Computed values

orthorhombic calcium titanium trioxide (Pnma), substitutional vanadium impurity at the titanium site, 1/8 substitution by r²SCAN+D3(BJ) → substitutional energy 2.30 eV
Bi1 Cs4 Rb2 Sb1 (P-6m2), substitutional strontium impurity at the cesium site (next to 1 Bi, 4 Cs, 3 Rb and 3 Sb), 1/16 substitution by r2SCAN → substitutional energy 0.28 eV